formula; case; method; remark; Fermi energy relative to the Ge VBM at which charge states +1 and 0 are equally stable [eV]; Fermi energy relative to the Ge VBM at which charge states 0 and -1 are equally stable [eV]
H_i in the interfacial region of GeO2 on Ge(001); on the a-GeO2 side, 3.7 Å from interface 1, bonds to O: 1 at charge +1, 1 at charge -1; DFT-r2SCAN; "one site in one model; one charge is only metastable; the H stays a proton, with its electrons on the stack's own atoms; the same calculation in HSE06 missed its lab check"; 0.34; 0.50